Computed values

We ran rev-vdW-DF2 on the band of the antisymmetric Ga-O stretch of OH bonded to Ga (one mode per cell) at the reacting site before the step Ga-O-H* + HfCl4 → Ga-O-HfCl3* + HCl (earlier: GaMe3 binds at O-H and loses Me as CH4, then H2O replaces the grafted group's Me with OH, releasing CH4 (twice)) on α-cristobalite SiO2(101) slab bearing 4.9 single silanols (≡Si-OH) per square nanometer of surface (1.6 nm² cell) (remark: such values missed their lab check in r2SCAN+rVV10; less sure, as it couples to atoms that were held) and found that its harm. freq. is 646 1/cm.